Simulation summary

DFT-HSE06 run on Tl2Np2HfS6 (C2/m) finished: calculated Eg^dir = 1.99 eV
DFT-r2SCAN run on Fe₅PdPt₆ (Cmmm) finished: palladium electric field gradient (Vzz) = 3.22 ×10²¹ V/m², EFG asymmetry parameter η at the Pd site = 0.90, unsigned quadrupole coupling constant (QCC) of Pd = 51.3 MHz, Pd NQR frequency ν_NQR (highest line) = 13.8 MHz